Calculated properties

We ran r²SCAN+rVV10 on wurtzite ZnO with 8.33% Cd on the cation sublattice (single-domain (0001) epitaxial film, +3% biaxial strain, alloy modeled by one Zn44Cd4O48 SQS) and found that its clamped-ion piezoelectric constant e33 is -0.56 C/m², its piezoelectric tensor component e33, internal-displacement contribution is 2.46 C/m² and its frozen-ion elastic constant C33 is 259 GPa.